Simulation summary

A Sb_As (q = 0) center (next to 3 Ga and 1 In) in Ga₃InAs₂Sb₂ (P3m1) (under +1.6% of biaxial strain in the (0001) plane, 32-atom cell, from the pure elements) was studied in PW91 (remark: doubtful: it includes the strain energy of another functional's geometry), where its E_f equals 0.12 eV. Within PBE+D3(BJ), a sheet of WMoSe3Te (Pmc21) (1 layer) is found to have a computed direct band gap of 1.509 eV. Within DFT-PBE, a (110)-oriented surface of GeCo (Pm3̄m) (4.1 Å film) is found to have a net spin moment of 0.32 μB/atom. A Br_Te center (next to 3 W) in VWS₂Te₂ (P3m1) (12.5% Br) was studied in PBE+D3(BJ), where its a equals 3.314 Å, its unit-cell edge length c equals 12.61 Å, its ⟨d_NN⟩ (dopant site, 3-fold coordination) equals 2.601 Å and its relative change in mean atomic volume equals -1.874 %.